At the GGA-PBE level, tantalum niobium carbide (Ta4NbC5) (I4/mmm, No. 139) (shear strain of +2.4% between the [001] and [110] directions) shows a ⟨dNN⟩ of 2.233 Å, a minimum first-shell distance around Nb of 2.240 Å and a maximum distance from Nb to its first-shell neighbors of 2.248 Å.